compound & symmetry & system & functional & remark & result & observed \\
\hline
lutetium orthotantalate (LuTaO₄) & #13 & - & HSE06@PBE & - & calculated E_g (direct) 6.356 eV & - \\
TiCd₂ & #194 & cell parameters taken from TiZn₂ & PBE & doubtful & net spin moment 0.36 μ_B/atom & - \\
1T-titanium(IV) telluride & #164 & - & MS2 & - & density of states within about 0.2 eV of the Fermi energy 0.421 states/eV per atom; ⟨v_F⟩ 4.871 10⁵ m/s & - \\
BN & P-6m2 & +4.5% biaxial strain in the (0001) plane & r2SCAN & doubtful & hole effective mass m_h* harmonically averaged over directions 1.019 m_e & - \\
1T-iridium ditelluride & - & - & PBE+D3(BJ) & without LO-TO splitting & ω_max(Γ) 177 1/cm & - \\
MgCdSn₂O₆ & #146 & - & r2SCAN & - & calculated energy gap 2.15 eV & - \\
Co3RuGeSi3 & R3 & - & SevenNet-l3i5 (machine-learned potential) & without LO-TO splitting & ω_max(Γ) 399 1/cm & - \\
ZrO2 & Pca21 & - & PET-OMat-S (machine-learned potential) & - & G_Hill 96.76 GPa; isotropic Young's modulus in the Voigt–Reuss–Hill (VRH) scheme 248.3 GPa; ΔE relative to the rutile structure -18.99 meV per atom; VRH Poisson's ratio 0.283; longitudinal sound velocity v_l (polycrystalline) 7.374 km s⁻¹; transverse elastic wave velocity in the polycrystal 4.056 km s⁻¹ & ZrO2 (monoclinic, P21/c): shear modulus 96 GPa (polycrystal, 298 K); ZrO2 (phase not stated): Young's modulus 200 GPa, Poisson's ratio 0.31 (engineering ceramic), longitudinal speed of sound 7020 m/s (ceramic, sample density 5.70 g/cm3), transverse speed of sound 3660 m/s (ceramic, sample density 5.70 g/cm3) \\
LiGe₃P₃ & #26 & - & LDA & - & atomic volume 19.2 Å³/atom & - \\
GeSnO₄ & #65 & - & GW (G0W0@PBEsol) & - & calculated energy gap 2.67 eV & - \\
NbWSe4 & P-3m1 & - & r2SCAN+D3(BJ) & - & density of states within about 0.4 eV of the Fermi energy 0.362 states/eV per atom & - \\
CdHgZn₂S₄ & #156 & - & PBE & - & hole effective mass m_h* harmonically averaged over directions 0.337 m_e & - \\
CaZrSi2 & Amm2 & +2% biaxial strain in the (001) plane, other dimensions held & PBEsol & - & mean NN distance 2.655 Å; minimum first-shell coordination distance d_min of Zr 2.857 Å; longest Zr–X distance (X = first-shell neighbor) 3.045 Å & - \\
ScAl₃O₆ & #146 & uniaxial strain ∥ [0001]: +2.4% & rigid-ion Morse (force field) & - & strain energy E_s 5.609 meV per atom; axial stress under uniaxial loading (tensile positive) 8.216 GPa & - \\
Sr₂HfSnO₆ & #225 & - & RPBE & doubtful: it includes the strain energy of another functional's geometry & E_f -2.61 eV/atom & - \\
tetragonal zirconium oxide sulfide & #129 & under biaxial strain of +1% in the (001) plane & PBE & - & strain energy E_s 2.474 meV per atom; mean biaxial stress (tension positive) 2.993 GPa & - \\
RbV₂O₅ & #59 & - & SevenNet-l3i5 (machine-learned potential) & - & atomic volume 16.7 Å³/atom & - \\
tetragonal perovskite lead titanium oxide & - & pressure: 4 GPa & GW (G0W0@PBE) & - & calculated energy gap 3.28 eV & - \\
hcp aluminium & #194 & - & PBE & without LO-TO splitting & ω_max(Γ) 309 1/cm & - \\
vanadium(IV) oxide (VO₂) & #26 & under biaxial strain of +4.5% in the (001) plane & PBE & not the ground state & net spin moment 0.00 μ_B/atom & - \\
h-magnesium monoxide & - & pressure: 12 GPa & GW (G0W0@PBE) & - & calculated energy gap 6.29 eV & MgO (Fm-3m) at ambient pressure: band gap 7.8 eV (direct) \\
Ti7C2N5 & C2/m & C2/m order with 43% unlike pairs & PBEsol & - & atomic volume 9.5 Å³/atom & - \\
Pb₂SnTiO₆ & #123 & - & PBEsol & - & ρ 8.774 g/cm3; mean NN distance 2.131 Å; lattice constant a 4.010 Å; lattice parameter c 7.967 Å; average Sn-site bond length (6 nearest neighbors) 2.026 Å & - \\
LiNb2AgO6 & R32 & - & PET-OMat-S (machine-learned potential) & without LO-TO splitting & ω_max(Γ) 834 1/cm & - \\